Simulation summary

ZrVCN in P4/mmm by PBEsol (remark: doubtful) → energy of formation -1.0 eV/atom
YInGa<sub>2</sub>Al<sub>2</sub>P<sub>6</sub> in Cm by PBEsol → energy of formation -0.5 eV/atom